Calculated properties

Within HSEsol, the neutral tellurium vacancy in Cu<sub>2</sub>GeSeTe<sub>2</sub> (space group Cmc2<sub>1</sub>) (36 atoms per supercell) is found to have a calculated maximum bandgap in the neighbourhood of the Fermi energy of 0.436 eV and a calculated energy gap between occupied and unoccupied states of 0.436 eV.
The neutral aluminum vacancy (10-fold site) in Al<sub>9</sub>Fe<sub>2</sub>Ba (space group P6/mmm) (24-atom cell, chemical potentials of the pure elements) was studied in revTPSS (remark: doubtful: it includes the strain energy of another functional's geometry), where its formation enthalpy equals 2.30 eV.
Al<sub>2</sub>NiTi (space group Cmcm) was studied in MACE-MPA-0 (machine-learned potential) (remark: without LO-TO splitting), where its highest-frequency Γ mode without LO–TO splitting equals 345 cm⁻¹.
RhFeTa<sub>4</sub> (space group P4/mcc) was studied in DFT (PBEsol) (remark: without LO-TO splitting), where its highest-frequency Γ mode without LO–TO splitting equals 326 cm⁻¹.
Within DFT (PBEsol), GaIn4BP6 (space group Cm) is found to have a formation energy from the elements of -0.10 eV per atom.
Within r2SCAN+SOC, Ba2MgF6 (space group P-3m1) (remark: doubtful: it includes the strain energy of another functional's geometry) is found to have a formation energy from the elements of -4.07 eV per atom.
Within HSE06 hybrid DFT, W substituting for Sc in thortveitite-type Sc2Ge2O7 (space group C2/m) (1 in 8) is found to have a lattice parameter along the a axis of 6.533 Å, a unit-cell edge length b of 8.708 Å, a lattice constant c of 4.920 Å, an average distance from the impurity site to the 6 nearest atoms of 2.120 Å and a volumetric strain based on volume per atom of -0.145 %.
Within r2SCAN meta-GGA, titanium substituting for zirconium in In<sub>2</sub>Ni<sub>3</sub>PdZr<sub>2</sub> (space group P-4m2) (site fraction 1/8) is found to have a substitution energy E<sub>sub</sub> of 0.40 eV.
LuBa<sub>2</sub>SbO<sub>6</sub> (space group Fm-3m) was studied in DFT (PBEsol), where its calculated maximum bandgap in the neighbourhood of the Fermi energy equals 3.600 eV and its calculated energy gap between occupied and unoccupied states equals 3.600 eV.
Within DFT (PBEsol), ordered RbI<sub>0.25</sub>Cl<sub>1.75</sub> (space group Amm2) (remark: doubtful: the cell and its end members may not have kept one structure) is found to have a mixing enthalpy with respect to I4/mmm RbCl<sub>2</sub> and I4/mmm RbI<sub>2</sub> of 38.42 meV atom⁻¹.
Within TM, Au substituting for Hg (site 1 of 2) in CdHgSe2 (space group P1) (1 in 8) (remark: doubtful: it includes the strain energy of another functional's geometry) is found to have a substitution energy E<sub>sub</sub> of 1.39 eV.
Ca2TiO4 (space group Fddd) was studied in HSE06 hybrid DFT, where its calculated maximum bandgap in the neighbourhood of the Fermi energy equals 5.276 eV and its calculated energy gap between occupied and unoccupied states equals 5.276 eV.
Within DFT-LDA, antimony substituting for germanium in AlFeGe (space group I4mm) (site fraction 1/9) is found to have a density of electronic states g(E) within roughly 0.4 eV on either side of the Fermi level of 0.420 states/eV per atom, a spin polarization near the Fermi level of -1.39 %, a net spin magnetic moment per cell of 9.596 μ_B and a highest spin moment of any atom of 1.201 μ_B.
Within vdW-DF-cx, KCs<sub>2</sub>HSe<sub>2</sub>O<sub>8</sub> (space group C2/m) (remark: doubtful) is found to have a harmonic average of the effective mass of holes over crystal directions of 5.629 m_e.
NiWTi<sub>2</sub> (space group P4/mmm) was studied in r2SCAN meta-GGA, where its formation energy from the elements equals -0.19 eV per atom.
Co<sub>2</sub>Fe<sub>4</sub>SiGe (space group P-4m2) was studied in DFT (PBEsol), where its atomic volume equals 10.9 Å^3/atom.
Within Stillinger-Weber (force field), Cd3Zn2S2Se3 (space group R3m) is found to have a Hill-averaged shear modulus G<sub>H</sub> of 33.68 GPa, a Young's modulus E in the Hill approximation of 86.40 GPa, a C<sub>11</sub> of 118.5 GPa, a C<sub>12</sub> of 44.06 GPa, a C<sub>13</sub> of 39.37 GPa and a C<sub>33</sub> of 113.8 GPa.
Within r2SCAN meta-GGA, CaMnIn4Se8 (space group R3m) is found to have a lattice parameter along the a axis of 8.164 Å and a lattice constant c of 19.79 Å.
Within vdW-DF2, neutral antisite gold on the antimony sublattice (site 3 of 3) in AuRh<sub>3</sub>La<sub>2</sub>Sb<sub>4</sub> (space group P-4m2) (30-atom cell, chemical potentials of the pure elements) (remark: doubtful: it includes the strain energy of another functional's geometry) is found to have a formation enthalpy of 0.69 eV.
The neutral aluminum vacancy (next to 1 Ag, 2 Al, 3 Cu and 6 Ti) in Al<sub>4</sub>Cu<sub>3</sub>AgTi<sub>4</sub> (space group Amm2) (36-atom cell, chemical potentials of the pure elements) was studied in HSE06 hybrid DFT (remark: doubtful: it includes the strain energy of another functional's geometry), where its formation enthalpy equals 2.51 eV.
Within HSE06 hybrid DFT, CaSrBa<sub>2</sub>Se<sub>3</sub>S (space group Pm) is found to have a formation energy from the elements of -2.25 eV per atom.
Within r2SCAN meta-GGA, a neutral In vacancy in HfPd6In (space group P4/mmm) (32-atom cell) is found to have an average nearest-neighbor outward relaxation at the defect site of -0.012 Å and a largest atomic shift in the host crystal of 0.023 Å.
CoHfSi (space group P4/nmm) was studied in HSE06 hybrid DFT, where its calculated band gap equals 0.00 eV.
WVO<sub>4</sub> (space group I4<sub>1</sub>md) was studied in r2SCAN meta-GGA (remark: doubtful), where its mixing enthalpy with respect to P42/mnm VO<sub>2</sub> and P42/mnm WO<sub>2</sub> equals -41.44 meV atom⁻¹.
Within PBEsol+DMFT, the (001) surface of HoNiGe2 (space group Cmcm) (4.1 Å film) is found to have a largest lasting magnetic moment of any d shell in the paramagnetic regime of 0.107 μ_B, a largest unscreened (instantaneous) d-shell local moment of 1.004 μ_B and a quasiparticle mass enhancement of 1.165.
The (11-20) surface of Y2ScAlO6 (space group R-3) (10.9 Å film) was studied in r2SCAN meta-GGA, where its calculated lowest direct bandgap equals 4.343 eV.
Cobalt substituting for calcium in scheelite-type calcium molybdate (Co doping level: 25%) was studied in DFT (PBEsol), where its net spin magnetic moment per cell equals 3 μ_B and its highest spin moment of any atom equals 2.476 μ_B.
Platinum substituting for gold (next to 10 Au and 2 Cr) in Au<sub>8</sub>Cr (space group I4/mmm) (site fraction 1/24) was studied in r2SCAN+rVV10 (remark: doubtful: it includes the strain energy of another functional's geometry), where its substitution energy E<sub>sub</sub> equals -0.09 eV.
Within DFT (PBEsol), a (001)-oriented slab of Sn<sub>2</sub>CuSr (ca. 9 Å thick, outermost tin exchanged for lead) is found to have a mean distance to the closest neighbouring atom of 2.798 Å, an out-of-plane distance between the outermost atoms of 7.607 Å and a distance from a substituted site to the nearest host atom in the film of 2.632 Å.
Nitrogen substituting for carbon in Hf<sub>4</sub>C<sub>2</sub>SbTe (space group P-6m2) (site fraction 1/8) was studied in rVV10, where its density of electronic states g(E) within roughly 0.4 eV on either side of the Fermi level equals 0.350 states/eV per atom.
Within HSE06 hybrid DFT, the (010) NiVSi surface (space group Pnma) (3.5 Å thick layer) (remark: doubtful) is found to have an electron work function of 4.58 eV.
ordered Ta<sub>2</sub>Se<sub>0.75</sub>S<sub>0.25</sub> (space group I4mm) was studied in r2SCAN+D3(BJ), where its formation energy from the elements equals -0.57 eV per atom.